Calculated properties

1. CaHgC4 (calcium mercury carbide) (space group P6/mmm, hexagonal): r2SCAN+rVV10 bulk modulus 109 GPa
2. AsIrSe (space group P21, monoclinic): HSE06 calculated least direct gap 1.79 eV, calculated band gap with spin-orbit coupling 1.66 eV